DFT results

Calculations on PaSnI6 (C2/m) with r2SCAN+rVV10 yield a V/N of 43.9 Å³/atom.
Calculations on NiPuF6 (R-3) with r2SCAN+U yield a V/N of 14.6 Å³/atom.